Computed values

When Si5GeSn4 (I-4m2) (at 4 GPa) is calculated with DFT (PBEsol), the cell volume per atom is 24.4 Å^3/atom.